Computed values

| Crystal | System | Functional | Remark | Result |
|---|---|---|---|---|
| reaction Ni(CH2CHCH2)(Cp)* → Ni(CH2CHCH)(Cp)* + H* on Ni/Si-terminated NiSi(111) precovered with 2.6 N(CH3)2 per nm² | cell cross-section 1.16 nm^2 | RPBE//rev-vdW-DF2 | the layer rearranges into a higher form than its reference, and a lower one may exist; the barrier may be too low, as DFT didn't follow the whole path; any barrier to entering the layer is left out | energy of the transition state relative to the gas-phase reactant 2.12 eV |
| non-crystalline In–Ga–Zn oxide with [In]:[Ga]:[Zn] = 2:3:1 | Ga atom (with a share of the trapped electrons; neighbours O at 1.91, 1.92 and 2.09 Å; nearest metal In at 2.82 Å; 2.26 Å from the defect) at an O vacancy holding one H (charge -1; as H on metal; the missing O was bonded to 1 In, 1 Ga and 1 Zn; nearest metals In at 1.8 Å, Zn at 2.1 Å, Ga at 2.3 Å, In at 3.2 Å and In at 3.3 Å) | r2SCAN | not checked against measurements; a learned potential made the glass; it may ionize in a larger cell; metals trap two of the electrons, and in HSE06 such forms are almost never as stable as charge +1; includes a lasting rearrangement of the glass; without the cell's charged background, about 0.2 eV higher per unit of positive charge; with the core hole its sign may differ | initial-state Ga 1s binding-energy shift (relative to its element's mean in the defect-free film) 0.15 eV; initial-state Ga 1s binding-energy shift (relative to the same atom without the defect) -0.20 eV |
| otherwise H-covered Ge(001)-2×1 | reaction SiF4(g) → SiF3* + F* (dissociative adsorption) at the two atoms of one dimer (bare Ge and bare Ge), 2.56 nm² cell | r2SCAN+rVV10 | this method missed its lab check on barriers | activation barrier (from the adsorbed state) 0.64 eV; transition-state energy (relative to the separated reactants) 0.34 eV; reverse barrier 0.99 eV; overall barrier (largest rise from any state to a later one) 0.64 eV |
| wurtzite CdSe (P63mc) with Al on 6.25% of the Cd sites (1.1×10²¹ cm⁻³) | periodic array of neutral dopants, at the undoped r2SCAN+rVV10 lattice, no spin-orbit coupling | r2SCAN | not checked against measurements | number of free electrons per dopant 1 |